{"formula": "intermetallic LaCu2Ga", "sg": "P6_3/mmc, #194", "xc": "r2SCAN", "volume [Å³/atom]": 19.5}